First-principles data

With HSE06, we obtain for a Ge dangling bond (backed by two Si and one Ge) with added H near the interface of SiO2 on relaxed Si0.5Ge0.5(001) (0.9 Å into the Si0.5Ge0.5 from interface 1) (remark: one site in one model; a lower structure may be missing; this method missed its lab check) a binding energy (positive if bound) relative to interstitial H 8.6 Å into the Si0.5Ge0.5 (Fermi level at the VBM of Si0.5Ge0.5) of 2.11 eV, a binding energy (positive if bound) relative to interstitial H 8.6 Å into the Si0.5Ge0.5 (Fermi level at mid-gap of Si0.5Ge0.5) of 2.23 eV and a binding energy (positive if bound) relative to interstitial H 8.6 Å into the Si0.5Ge0.5 (Fermi level at the CBM of Si0.5Ge0.5) of 1.30 eV.